DFT results

Compound & System & Theory & Total spin magnetic moment of the cell [Bohr magnetons] & Highest spin magnetic moment among all atomic sites [Bohr magnetons] \\
\hline
MnNiS4 & As-on-S substitution (AsS) (next to 1 Mn and 2 Ni) in a sheet, 1 out of 24 & HSE06 & 17 & 3.407 \\